Compound & Space group & System & Method & Remark & Result \\
\hline
BaSrCaMoO$_6$ & F$\bar{4}$3m & (100) facet & r2SCAN+rVV10 & from the mean of two faces 0.3 eV apart; about 0.6 eV more on a face of like energy; the crystal distorts in a learned potential & depth of the conduction band minimum below the vacuum level in semilocal DFT 2.77 eV; depth of the valence band maximum below the vacuum level in semilocal DFT 5.24 eV \\
Sc$_2$InS & P6$_3$/mmc & - & r2SCAN+rVV10 & - & E$_{form}$ -1.3 eV/atom \\
Nb$_5$N$_6$ & P6$_3$/mcm & point defect Fe$_\text{i}$ & revTPSS & - & binding energy (BE) of one additional Fe atom -1.54 eV; relaxation volume of one Fe interstitial 3.9 Å^3; net spin moment change of the simulation cell after inserting one iron atom 3.18 Bohr magnetons \\
Bi2FeGaO6 & R3 & (02-21) surface, on: cation & r2SCAN+U & with the H2O split & adsorption energy for H$_2$O bound to a cationic metal or metalloid centre -1.43 eV; cation-site adsorption energy of H$_2$O relative to that of NH$_3$ -0.30 eV \\
Ti4TaAl3 & I4/mcm & (112) surface & r2SCAN & - & WF 3.8 eV \\
dihafnium sulfide & P6$_3$/mmc & - & PBEsol, for its lowest face & - & surface energy γ 1.62 J/m^2; work function 4.93 eV \\
ordered ZnSe$_{0.875}$S$_{0.125}$ & F$\bar{4}$3m & point defect Bi$_\text{S}$ & r2SCAN, against HSE06's band edges & - & donor energy level below the bottom of the conduction band 1.74 eV; acceptor ionization energy ΔE$_A$ from the valence band edge 1.27 eV; deepest defect transition level, from the nearer of the VBM and CBM 1.19 eV \\
KAu3Sn3 & Pmmn & - & r2SCAN & - & G 19 GPa; Young modulus 53 GPa \\